Simulation summary

When interstitial Pd in BN [F-43m] is calculated with DFT-r2SCAN, the distance from the Pd atom to its nearest neighbour, N (charge +3) is 1.89 Å, the distance from the Pd atom to its nearest neighbour, B (charge +2) is 1.88 Å, the distance from the Pd atom to its nearest neighbour, B (charge 0) is 1.86 Å and the distance from the Pd atom to its nearest neighbour, B (charge -2) is 1.76 Å.